DFT results

formula  functional  remark  thermodynamic energy threshold E_thr at 0 K [eV]
gas-phase dissociative ionization e⁻ + GeMe3(OCH2CF3) → GeMe2(OCH2CF3)⁺ + CH3 + 2 e⁻  r2SCAN-D4//ωB97X-D3(BJ)  not checked against measurements  9.62